First-principles data

## interstitial F in amorphous InGaZnO₄ (cooling rate of 270 × 10¹² K/s), site where it relaxes to a fluoride ion in the -1 charge state, F coordinated to two Zn (2.02, 2.16 Å) and one In (2.22 Å), Fermi level at the CBM, referenced to ½F₂
DD-PBE0 results
remark: a learned potential made the glass; not checked against measurements; one site in one model
formation energy (charge -1): -3.51 eV

## diamond cubic Si (space group Fd-3m), interstitial N, net spin 0 μB at charge +1 and 1 μB at charge 0
DD-r2SCAN results
transition level above valence band (+1/0): 0.42 eV
transition level below conduction band (+1/0): 0.73 eV
observed: Si (Fd-3m): defect level below the conduction band 0.142 eV (for N, donor, ion implanted at 625 C, possibly interstitial N)

## layer of adsorbed (CH₃)₃CN on silicon-terminated TaSi₂ (101̄2), supercell area of 2.04 nm²
rev-vdW-DF2 results
remark: the surface itself rearranges; a forced packing, past saturation
work function (4.4 per nm²): 3.53 eV
mean Bader charge per adsorbate (4.4 per nm²): -1.27 e

## surface reaction CH₂CO(ads) + O(ads) → CHCO(ads) + OH(ads) on Ru(101̄1)
harmonic transition-state theory on r2SCAN+rVV10//rev-vdW-DF2 results
remark: the same calculation in rev-vdW-DF2 missed its lab check on barriers
log10 of the forward rate constant in s⁻¹ (200 °C, per site at unit coverages): -1.0
log10 of the forward rate constant in s⁻¹ (300 °C, per site at unit coverages): 1.5
log10 of the forward rate constant in s⁻¹ (400 °C, per site at unit coverages): 3.3
log10 of the backward rate constant in s⁻¹ (300 °C, per site at unit coverages): 2.8

## the gas-phase dissociative ionization e⁻ + Ir(hfac)(CO) → Ir(CO) + hfac⁺ (rearranged) + 2 e⁻, hfac: hexafluoroacetylacetonato
ωB97M-V//ωB97X-D3(BJ) results
remark: not checked against measurements
thermochemical threshold energy at 0 K: 13.65 eV

## amorphous Ga-Zn oxide (Ga:Zn = 2:1), O atom (neighbours Ga at 1.80 Å (which has 3 O), Zn at 1.98 Å (5 O), Zn at 1.98 Å (5 O); 2.04 Å from the defect) at an O vacancy holding one H (charge 0; as H on metal; the missing O was bonded to 2 Ga and 1 Zn; nearest metals Ga at 1.6 Å, Ga at 1.8 Å, Zn at 2.1 Å, Ga at 3.2 Å and Ga at 3.3 Å)
DFT (r2SCAN) results
remark: a learned potential made the glass; this form is never the stable one in HSE06
net s spin on the atom (in its PAW sphere): 0.003 electrons
net p spin on the atom (in its PAW sphere): 0.070 electrons

## alpha-germanium(II) telluride, Nb-for-Ge substitution (NbGe), using elemental reference phases for the atomic chemical potentials
rev-vdW-DF2 with HSE06 band edges results
remark: not checked against measurements
formation energy with Fermi level in mid gap: 1.10 eV
most stable charge with Fermi level in mid gap: 1 e

## low quartz (silicon(IV) oxide), B–Ge defect pair (BSi–GeSi), charge -1, atom: O with 1 B at 1.49 Å and 1 Ge at 1.71 Å, 1.5 Å from the defect
HSE06 ΔSCF on r2SCAN geometries results
remark: such values missed their lab check
core-level O 1s binding-energy shift (relative to the perfect crystal): -2.15 eV

## 4H-SiC:In (P63mc, [In] = 1.3×10²¹ cm⁻³, 2.78% of C sites), neutral dopant in a periodic supercell, hexagonal site with 4 Si neighbors, undoped r2SCAN lattice parameters, 3m site symmetry, without SOC
DFT (r2SCAN) results
remark: not checked against measurements; another form is close in energy, and other methods may prefer it; one dopant per cell can't show mixed charge states
number of free carriers per dopant in the host's bands: 0.00

## bare (111)-oriented rhodium surface, surface Rh atom (bonded to 9 Rh, and to Cl of the adsorbate; level with the adsorbate-free surface's top heavy atom; one of 3 alike) beside adsorbed atomic Cl, adsorption density 1.01 nm⁻²
r2SCAN ΔSCF on r2SCAN+rVV10 geometries results
core-level Rh 3d5/2 binding energy (from the Fermi level, calibrated to one measured line): 306.88 eV
core-level Rh 3d5/2 binding-energy shift (relative to the substrate's own line): -0.34 eV
initial-state part of the Rh 3d5/2 shift (relative to the substrate's own line): -0.40 eV
final-state (screening) part of the Rh 3d5/2 shift (relative to the substrate's own line): 0.06 eV

## amorphous Si4O5N2, reaction Si-O + H2O → Si-OH + H-O of one molecule with one Si-O bond, at one 1.61 Å bond picked as typical, with the attacked Si bonded to 3 O and 1 N, and the leaving O to 2 Si at an angle of 149° to the bond
r2SCAN+rVV10 results
remark: not checked against measurements; a learned potential made the glass
energy of the molecule beside the bond before it reacts (relative to the free gas and the empty glass): -0.19 eV

## gas-phase dissociative ionization e⁻ + GeH3(NHMe) → GeH2(NHMe)⁺ + H + 2 e⁻
ωB97M-V//ωB97X-D3(BJ) results
remark: not checked against measurements
thermochemical threshold energy at 0 K: 9.96 eV

## gaseous TiCl2Br, name: bromodichlorotitanium
ωB97M-V//ωB97X-D3(BJ) results
remark: not checked against measurements
vertical electron affinity: 1.81 eV
adiabatic electron affinity: 2.28 eV
anion vertical detachment energy: 2.72 eV

## OH-terminated amorphous Al₂O₃ (7.2 OH nm⁻²), band of the Al-O stretch of OH bonded to Al (mixed with the motion of the slab's own bonds; one mode per cell) at the reacting site before the step O-H* + SiMe3(NMe2) → O-SiMe3* + HNMe2, 1.1 nm² surface cell
rev-vdW-DF2 results
remark: one small patch, and a learned potential made the glass
mean length of the stretching bonds: 1.729 Å

## polar orthorhombic (Pca21) HfO2 with Y on 6.25% of the cation sites and compensating vacancies on 1.56% of the O sites, (111) film at +3% biaxial strain, one quasi-random Hf30Y2O63 cell
r2SCAN+rVV10 results
mean Born effective charge of Y: 3.94 e
mean Born effective charge of Hf: 5.17 e
mean Born effective charge of O: -2.59 e

## C (space group Fd-3m), As on C's site, net spin 0 μB at charge +1 and 1 μB at charge 0
HISS results
remark: from an extrapolated curve; such barriers missed their lab check, and real ones can be far lower
classical capture barrier from the configuration-coordinate curves (electron capture at charge +1): 0.07 eV

## an interstitial O2 molecule in amorphous In-Ga oxide (In:Ga = 1:2), Fermi level at the conduction band minimum, against O2 gas
HISS results
remark: a learned potential made the glass; not checked against measurements, and a related check on crystals missed; without dispersion
standard deviation over sites beside voids of the formation energy (charge 0): 0.36 eV
standard deviation over sites beside voids of the formation energy (charge -1): 0.27 eV
standard deviation over sites beside voids of the formation energy (charge -2): 0.39 eV

## 4H-carborundum (space group P6₃mc), Cl–vacancy defect pair (ClC–VC), C_k–C_k site pair, M(q = +3) = 0 μ_B, M(q = +2) = 1 μ_B, with the q = +3 state metastable
hybrid DFT (HSE06) results
remark: such values missed their lab check
relaxation energy (charge +3, from the geometry of charge +2): 0.58 eV
Huang Rhys factor (charge +3, from the geometry of charge +2): 15
effective phonon energy (charge +3, along the +3/+2 configuration coordinate): 35 meV
relaxation energy (charge +2, from the geometry of charge +3): 0.63 eV
Huang Rhys factor (charge +2, from the geometry of charge +3): 14
effective phonon energy (charge +2, along the +3/+2 configuration coordinate): 39 meV

## Be:HfO₂ in the non-polar Pbcn phase, with Be on 3.12% of cation sites and compensating V_O on 1.56% of O sites, cell and ions relaxed to zero stress, single Hf₃₁BeO₆₃ SQS cell
DFT (LDA) results
remark: not checked against measurements
calculated band gap (counting any defect levels): 4.21 eV

## gaseous GaMe2(AsH3), name: (arsine)dimethylgallium
binary-encounter-Bethe (BEB) theory on Hartree-Fock orbitals with an ωB97M-V threshold results
remark: not checked against measurements
electron-impact ionization rate coefficient (Maxwellian electrons, kT = 2 eV): 1.3e-15 m³/s
electron-impact ionization rate coefficient (Maxwellian electrons, kT = 3 eV): 6.2e-15 m³/s
electron-impact ionization rate coefficient (Maxwellian electrons, kT = 5 eV): 2.8e-14 m³/s
electron-impact ionization rate coefficient (Maxwellian electrons, kT = 10 eV): 1.2e-13 m³/s

## nitrogen substituting for oxygen together with added hydrogen near the amorphous HfO₂/amorphous In₃GaZn₂O₈ interface, in the amorphous In₃GaZn₂O₈, 6.4 Å away from interface 1
TASK results
remark: one site in one model; shallow levels aren't counted; the passivant doesn't stay bonded at the defect; includes a wider rearrangement of the stack
stable charge with the Fermi level at the VBM of amorphous In3GaZn2O8: 4 e
stable charge with the Fermi level at the CBM of amorphous In3GaZn2O8: 0.00 e

## In-Ga-Zn oxide (amorphous, 2:3:1 metal atomic ratio), In atom (neighbours O at 2.06, 2.10, 2.14, 2.33 and 2.54 Å; nearest metal Ga at 3.12 Å; 3.83 Å from the defect) at an O vacancy (charge +2; the missing O was bonded to 2 In, 1 Ga and 1 Zn; nearest metals Ga at 1.7 Å, Zn at 2.1 Å, In at 2.4 Å, In at 2.5 Å and In at 3.5 Å)
LAK ΔSCF on r2SCAN geometries results
remark: not checked against measurements; a learned potential made the glass; includes a lasting rearrangement of the glass; without the cell's charged background, about 0.2 eV higher per unit of positive charge
core-level In 3d binding-energy shift (relative to its element's mean in the defect-free film): 0.92 eV

## Y2Ni3Si5 (space group Ibam), r2SCAN structure, axes c < a < b
r2SCAN+SOC + Boltzmann transport with a constant relaxation time results
remark: the same calculation in r2SCAN missed its lab check on Hall coefficients for a constant mean free path
ordinary weak-field Hall coefficient at 295 K (negative if electron-like) (field along a): 7.88 ×10⁻¹⁰ m³/C
ordinary weak-field Hall coefficient at 295 K (negative if electron-like) (field along b): 9.69 ×10⁻¹⁰ m³/C
ordinary weak-field Hall coefficient at 295 K (negative if electron-like) (field along c): 14.5 ×10⁻¹⁰ m³/C
ordinary weak-field Hall coefficient at 295 K (negative if electron-like) (averaged over directions): 10.7 ×10⁻¹⁰ m³/C

## Mo on Pd(100) in pseudomorphic registry
r2SCAN+rVV10 results
remark: this method missed its lab check on wetting; the slab's magnetism may be an artefact
energy per atom to add monolayer 1 from the unstrained bulk metal (negative if it wets): 0.84 eV
energy per atom to add monolayer 2 from the unstrained bulk metal: -0.04 eV
energy per atom to add monolayer 3 from the unstrained bulk metal: 0.51 eV
change in surface energy from the first monolayer, against the bulk metal: 1.77 J/m²
binding energy per atom of the first monolayer against free atoms (positive if bound): 5.15 eV
energy per atom to bury the first monolayer under the substrate's top layer: -1.22 eV